Crystal & Space group & System & Functional & Remark & Result & experiment \\
\hline
TiNi$_5$ & - & (010)-oriented film, thickness ≈ 10 Å, Cu substituted for the outermost Ni & optB86b-vdW & - & electronic density of states near the Fermi level (within about 0.2 eV) 0.830 states/eV per atom & - \\
Ru$_2$Ni$_3$Cu$_2$ & R3m, #160 & silver at the copper position (Ag$_{\mathrm{Cu}}$) (next to 6 Cu and 6 Ni), doped with 25% silver & r2SCAN+rVV10 & doubtful & cell spin magnetic moment 4.149 Bohr magnetons & - \\
GaBiTe$_2$ & R-3m, #166 & (10-10)-oriented surface, thickness t = 5.1 Å & TASK & - & VBM depth below vacuum 4.3 eV & - \\
Mg5Ni3O8 & R-3m & neutral Mg vacancy (site 2 of 3), 32-atom cell & hybrid DFT (HSE06) & doubtful: the moment doesn't fit the electron count, so bands are partly filled on this k-mesh & theoretical largest energy gap near the Fermi level 3.902 eV; theoretical HOMO-LUMO gap 0.000 eV; cell spin magnetic moment 11.5 Bohr magnetons; largest atomic spin magnetic moment 1.660 Bohr magnetons & - \\
Ti$_5$TaIr$_2$ & P-4m2, #115 & neutral missing titanium atom (v$_{\mathrm{Ti}}$) (site 1 of 2), 32-atom supercell, referenced to the pure elements & optB86b-vdW & doubtful: it includes the strain energy of another functional's geometry & formation enthalpy 2.8 eV & - \\
MoSi2-type Au$_2$Al & - & tin at the aluminum position (Sn$_{\mathrm{Al}}$), 1 out of 16 & DFT (PBEsol) & - & substitutional energy 1.2 eV & - \\
Mg$_3$Au$_4$Sn & Im-3m, #229 & gallium at the tin position (Ga$_{\mathrm{Sn}}$), 1 out of 4 & HISS & - & electronic density of states near the Fermi level (within about 0.4 eV) 0.230 states/eV per atom & - \\
PtPdNi2 & R-3m & Co substituting for Ni (next to 9 Ni and 3 Pd), 6.25% Co & N12 & - & electronic density of states near the Fermi level (within about 0.4 eV) 1.513 states/eV per atom; spin polarization near the Fermi level -42.51 %; cell spin magnetic moment 13.27 Bohr magnetons; largest atomic spin magnetic moment 1.831 Bohr magnetons & - \\
Si$_2$AsNO & P2$_1$, #4 & - & hybrid DFT (HSE06) & - & formation energy from the elements -1.1 eV atom⁻¹ & - \\
Zr3Rh2AuAl3 & P-62m & neutral N interstitial, 27-atom cell, from the pure elements & WC & doubtful: it includes the strain energy of another functional's geometry & formation enthalpy -1.5 eV & - \\
InAlSe$_2$ & C2/c, #15 & (001)-oriented surface, thickness t = 22.1 Å & DFT (r2SCAN) & - & VBM depth below vacuum 4.9 eV & - \\
FrZnAs & P-6m2, #187 & (11-20)-oriented surface, thickness t = 10.6 Å & hybrid DFT (HSE06) & - & VBM depth below vacuum 3.5 eV & - \\
Y$_2$Ta$_2$C$_3$ & C2/m, #12 & (001)-oriented surface, thickness t = 10.9 Å & DFT (r2SCAN) & - & nearest-neighbor distance averaged over all atoms 2.196 Å; film thickness (nucleus to nucleus) 8.878 Å; shortest interatomic distance d$_{min}$ 2.008 Å & - \\
Ge$_3$BiGaTe$_6$ & Cm, #8 & neutral missing tellurium atom (v$_{\mathrm{Te}}$) (site 5 of 6), calculated in a cell of 33 atoms & r2SCAN-L & - & electronic density of states near the Fermi level (within about 0.4 eV) 0.336 states/eV per atom & - \\
manganese tungsten oxide & P2/c, #13 & - & DFT (r2SCAN) & - & largest atomic spin magnetic moment 4.471 Bohr magnetons & ordered moment = 4.42 μB (for Mn) \\
Pb5SnSe3Te3 & Cm & neutral Sn-on-Te antisite (site 1 of 3), 36-atom cell, from the pure elements & DFT (PBEsol) & doubtful & formation enthalpy 1.8 eV & - \\
epsilon-InSe & P-6m2 & Sc substituting for Se (site 2 of 2), 1 in 16 & r2SCAN+rVV10 & - & a 4.019 Å; lattice parameter c 16.45 Å; average bond length at the dopant site (3 nearest neighbors) 2.801 Å; change in average atomic volume -2.255 % & - \\
CsKO & C2/m, #12 & (001)-oriented surface, thickness t = 20.3 Å & HISS+SOC & doubtful: it includes the strain energy of another functional's geometry & surface energy 0.1 J m-2 & - \\
AuAg$_5$Zn$_6$ & Cmmm, #65 & - & DFT (r2SCAN) & - & electronic density of states near the Fermi level (within about 0.4 eV) 0.232 states/eV per atom & - \\
CsKPdH4 & I-4m2 & (100) surface, 6.1 Å film & DFT (r2SCAN) & - & VBM depth below vacuum 4.5 eV & - \\
CaMg5Sc4 & P4/mmm & neutral Ca-on-Mg antisite (site 3 of 3), 40-atom cell & DFT (r2SCAN) & - & electronic density of states near the Fermi level (within about 0.4 eV) 0.979 states/eV per atom & - \\
Si4PN3 & C2/m & - & hybrid DFT (HSE06) & - & median energy of optical transitions 6.686 eV; mixing enthalpy with respect to Pnnm SiN and Pnnm SiP 280.8 meV/atom & - \\
InSbS4 & P2/m & sheet, 1 layer & rev-vdW-DF2 & - & VBM depth below vacuum 6.5 eV & - \\
cinnabar (HgS) & P3221 & C substituting for S, 1 in 12 & HSE06+D3(BJ) & - & substitutional energy 6.3 eV & - \\
Al$_4$Ga$_3$B$_3$P$_8$As$_2$ & Cm, #8 & - & DFT (r2SCAN) & - & formation energy from the elements -0.4 eV atom⁻¹ & - \\
barium boride & Pm-3m, #221 & - & hybrid DFT (HSE06) & - & theoretical largest energy gap near the Fermi level 0.416 eV; theoretical HOMO-LUMO gap 0.416 eV & - \\
CoS2 & Pa-3 & - & DFT (LDA) & - & magnetization M 0.3 μB per atom & saturation moment per atom = 0.3 μB (pyrite) \\
Ti$_8$AlC$_4$ & I4/m, #87 & neutral missing titanium atom (v$_{\mathrm{Ti}}$) (site 1 of 2), calculated in a cell of 26 atoms & HSE12s & - & electronic density of states near the Fermi level (within about 0.4 eV) 0.493 states/eV per atom & - \\
In$_2$NP & Cm, #8 & neutral oxygen interstitial (O$_{\mathrm{i}}$), calculated in a cell of 36 atoms & DFT (r2SCAN) & - & largest host-atom relaxation distance 0.445 Å & - \\
zirconium monosulfide & P4/nmm, #129 & bismuth at the zirconium position (Bi$_{\mathrm{Zr}}$), 1 out of 16 & DFT (PBEsol) & - & substitutional energy 3.7 eV & - \\
In$_2$Ga$_2$P$_3$Sb & P1, #1 & - & hybrid DFT (HSE06) & - & theoretical largest energy gap near the Fermi level 0.477 eV; theoretical HOMO-LUMO gap 0.477 eV & - \\
Rh2In2Sn & P4/mbm & - & rev-vdW-DF2 & doubtful: it includes the strain energy of another functional's geometry & formation energy from the elements -0.1 eV atom⁻¹ & - \\